Calculated properties

1. diamond (carbon), substitutional Mg impurity adjacent to an interstitial H atom (Mg_C–Hᵢ), charge 0, spin 1/2, about Cs symmetry, nucleus: C with 3 C at 1.46 to 1.53 Å and 1 Mg at 1.80 Å, with the most spin, mean of 2 alike: r²SCAN on HSE06 geometries (remark: in a test radical the isotropic part was over 25% off the all-electron value) isotropic ¹³C hyperfine coupling a 51.1 MHz, axial ¹³C hyperfine coupling b (A∥ = a + 2b) 38.0 MHz
2. 4H-silicon carbide, Ti replacing Si adjacent to an interstitial H atom (Ti_Si–Hᵢ), 4H polytype, charge 0, spin 1/2, on the quasi-cubic site of Si, about Cs symmetry, nucleus: C with 4 Si at 1.89 to 1.91 Å, 5.15 Å from the atom with the most spin: PBEsol on HSE06 geometries (remark: this charge is never the stable one) isotropic ¹³C hyperfine coupling a 12.6 MHz, axial ¹³C hyperfine coupling b (A∥ = a + 2b) 1.25 MHz, net spin on the atom (in its Voronoi cell) 0.013 electrons